Calculated properties

bare (001) surface of C54-TiSi2, surface Ti atom (bonded to 7 Si, and to O and C of the adsorbate; level with the adsorbate-free surface's top heavy atom) beside intact adsorbed COS, surface concentration Γ = 0.64 nm⁻² / PBEsol ΔSCF on r²SCAN+rVV10 geometries (remark: its lab check passed, but had no case like this; the thin slab distorts; the surface is metastable, as it has a lower form; partly dissociated, with a bond stretched by over 18%; its calibration, in a metal, may not carry over) / binding energy of the Ti 2p3/2 photoemission line (zero at the Fermi level, calibrated using one measured line) 453.98 eV